Simulation summary

| formula | symmetry | system | theory | remark | result |
|---|---|---|---|---|---|
| quartz (SiO$_2$) | #154 | Se at the O position, total magnetic moment 1 μB for q = -1 and 0 μB for q = -2, metastable configuration at q = -2 | DFT (r2SCAN) | one charge is never the lowest (negative U); it has rearranged away from the named sites; other motions may carry the capture; one vibration describes it poorly; one charge would lose its carrier to a band; from an extrapolated curve; such barriers missed their lab check, and real ones can be far lower | Marcus-theory energy barrier to hole capture, initial charge -2 1.87 eV |
| β-Ga2O3 | C2/m | N on O's site, charge +2, spin 1/2, on the O site with 3 Ga at a mean 1.91 Å, about C1 symmetry, nucleus: Ga with 3 O at 1.81 to 1.84 Å and 1 N at 1.95 Å, 1.95 Å from the atom with the most spin | hybrid DFT (HSE06) | the isotropic part lacks core polarization | gallium-69 hyperfine parameter along the principal axis of weakest coupling -79.9 MHz; ⁶⁹Ga A-tensor eigenvalue of intermediate magnitude -87.4 MHz; principal value of A(⁶⁹Ga) with the greatest magnitude -91.8 MHz |
| amorphous InGaZnO$_4$ (a-InGaZnO$_4$) | - | O atom (bonded to 2 In and 1 Ga; 1.55 Å from the defect) at interstitial H (charge +1; as a hydroxyl; nearest metals In at 2.5 Å, Ga at 2.5 Å, Zn at 2.5 Å, In at 2.5 Å and In at 3.0 Å) | HSE06 on r2SCAN geometries | such values missed their lab check; a learned potential made the glass | ¹⁷O quadrupole coupling constant (C_Q) -2.63 MHz |
| Ta in place of Nb at the 180° domain wall on (11-20) in R3c LiNbO3 | - | the Y wall, charge 0, defect at (0.5, 0.5, 0.5) of the non-polar parent's rhombohedral cell, one defect per 82 Å² of wall | PBEsol on r2SCAN+rVV10 geometries | not checked against measurements | binding energy of the defect to the domain wall, positive for attraction 0.036 eV; magnitude of the defect energy difference between the two domains 0.001 eV |